DFT results

1. InAl4As4Sb (R3m), (11-20) surface, 6.2 Å film: DFT-PBEsol surface energy 0.7 J/m2
2. Sc₃RhGaAl₂SnGe (No. 6): DFT-PBEsol longitudinal speed of sound in a polycrystal 5.845 km/s, transverse speed of sound in a polycrystal 3.460 km/s, elastic Debye temperature 435.9 K
3. PtPd₃Bi₈ (No. 148): PET-OMAD-S (machine-learned potential) bulk modulus 80 GPa
4. Ni₂AgCu₅ (110) surface (No. 25), 8.3 Å thick layer: r²SCAN+rVV10 theoretical band gap 0.0 eV
5. NaGaSe2 (I-42d): DFT-HSE06 theoretical band gap 2.8 eV
6. EuZnSbF, slab cut parallel to the (100) plane, approx. thickness 8 Å, P instead of the outermost Sb: DFT-PBEsol net magnetic moment 1.7 μB/atom
7. CsBa2Nb3O10 (P4/mmm), neutral O vacancy (site 4 of 4), 32-atom cell, from the pure elements: DFT-r2SCAN formation energy 6.1 eV
8. NpO₂ (No. 225): MACE-MPA-0 (machine-learned potential) formation energy -3.3 eV/atom; vs measured: formation enthalpy -256.7 kcal/mol (298 K, oxygen bomb calorimetry)
9. AuAg₅Zn₆ (010) surface (No. 65), 13.1 Å thick layer: vdW-DF2 theoretical band gap 0.0 eV
10. Sr₂CaAu₂ (No. 127): DFT-PBEsol theoretical band gap 0.0 eV
11. Ta₄C₂Se₃S (No. 6): HSE06+D3(BJ) formation energy -1.0 eV/atom
12. YScAl₂N₄ (112̄0) surface (No. 160), 7.8 Å thick layer: rev-vdW-DF2 electron affinity 2.8 eV